Simulation summary

tetragonal CaFe$_2$As$_2$ (I4/mmm)
functional: r2SCAN
net magnetic moment μ: 0.0 μ_B/atom

Ba3Fe3O6(AsO4) (P213)
functional: r²SCAN+U
μ₀M (noncollinearity allowed): 0.00 T
stabilisation of the most favourable collinear or non-collinear magnetic structure with respect to FM: 201 meV per magnetic atom

ScTiMn3Ge (P63mc), j: 0.88, double counting: fixed, bands: pbesol, kelvin: 600
functional: PBEsol+DMFT at 600 K with J = 0.88 eV and a fixed double counting
relative DMFT spectral weight of the magnetic ions at the poorer gap edge (taken as 0 for no gap or a gap set by a wide band): 0.00 %

monoclinic Zn$_3$ZrS$_5$ (C2/m)
functional: r²SCAN+rVV10
net magnetic moment μ: 0.0 μ_B/atom

K4Ti2NH2OF15 (P1)
functional: r2SCAN
shear modulus of elasticity: 8 GPa
E: 21 GPa

cubic Ca$_3$TbAlTi$_3$O$_{12}$ (Ia-3), (100) slab
functional: r2SCAN
remark: may be polar
surface formation energy: 1.3 J m⁻²

trigonal CaBe$_2$As$_2$ (P-3m1)
functional: r2SCAN
shear modulus of elasticity: 55 GPa
E: 132 GPa

bct Sn (I4/mmm)
functional: r2SCAN
formation energy per atom: 0.2 eV/atom
experiment: formation enthalpy -0.5 kcal/mol (II)

SrY2Te4 (C2/m)
functional: r2SCAN
formation energy per atom: -1.8 eV/atom

BaCo2NbN3 (P4/nmm)
functional: r2SCAN
formation energy per atom: -0.6 eV/atom

monoclinic Ti$_2$CO$_2$ (P2$_1$/m)
functional: r²SCAN+rVV10
formation energy per atom: -2.4 eV/atom

monoclinic Tl$_2$PoTe$_3$ (C2/m)
functional: r2SCAN
net magnetic moment μ: 0.0 μ_B/atom

tetragonal HoMnPS (P4/nmm)
functional: r²SCAN+rVV10
remark: 4f moments left out
maximum local magnetic moment: 3.48 μ_B
J$_s$: 0.00 T
absolute value of the spin polarization at E$_F$: 0.00 %
FM stabilisation energy against the most favourable competing order: -427 meV per magnetic atom

tetragonal ZnNi$_2$O$_4$ (I4$_1$/amd)
functional: r²SCAN+U
volume: 10 Å3/atom

LuMnC (P42/mmc)
functional: PBEsol
mass per unit volume: 9.32 g/cm³
energy above the convex hull of competing phases: 172 meV per atom
DOS at the Fermi level: 0.60 per eV per atom

rhombohedral Zr$_3$O (R-3), (2-1-13) slab
functional: r2SCAN
surface formation energy: 1.8 J m⁻²

tetragonal VO(NO$_3$)$_2$ (I4/mcm)
functional: r²SCAN+U+rVV10
maximum local magnetic moment: 0.80 μ_B
J$_s$: 0.00 T
FM stabilisation energy against the most favourable competing order: -1 meV per magnetic atom

hexagonal Co$_2$ZnSi (P-6m2)
functional: r2SCAN
calculated bandgap energy: 0.0 eV

hexagonal Ir$_3$Cu$_5$ (P6$_3$/mmc)
functional: r2SCAN
volume: 13 Å3/atom

β-Ca$_3$N$_2$
functional: DD-RSH-CAM
calculated bandgap energy: 2.0 eV
experiment: Ca3N2 (α, anti-bixbyite, Ia-3): band gap 1.55 eV

tetragonal FeNi$_5$Ge$_2$ (I4$_1$/amd)
functional: r2SCAN
volume: 11 Å3/atom

trigonal CaMgFe$_4$O$_8$ (P-31m)
functional: HSE06
volume: 12 Å3/atom

WRe3 (P42/mmc), (211) surface
functional: r2SCAN
work function φ: 4.8 eV

Mg2BeO3 (Pm)
functional: r2SCAN
volume: 9 Å3/atom